First-principles data

crystal; symmetry; method; range-separation parameter μ [Å⁻¹]
marcasite-type RuAs2; -; a fit to the RPA's screening (on r²SCAN's bands); 1.43
brizziite (NaSbO3); -; a fit to the RPA's screening (on r²SCAN's bands); 1.38
AgV3O8; P2_1/m; a fit to the RPA's screening (on r²SCAN's bands); 1.33
Al5As3Se3; Pmm2; a fit to the RPA's screening (on r²SCAN's bands); 1.17
PbCu2O2; C2/c; a fit to the RPA's screening (on r²SCAN's bands); 1.32
ferroelectric orthorhombic HfO2; -; a fit to the RPA's screening (on r²SCAN's bands); 1.52
KSnO2; P-1; a fit to the RPA's screening (on r²SCAN's bands); 1.32
La3Ga3Al2SnO14; P321; a fit to the RPA's screening (on r²SCAN's bands); 1.40